Computed values

[DFT (PBEsol)] orthorhombic MoAl (#65), +4.5% uniaxial strain along [100] (remark: doubtful): Fermi-surface average of vF = 6.038 10⁵ m/s, strain energy = 15.74 meV/atom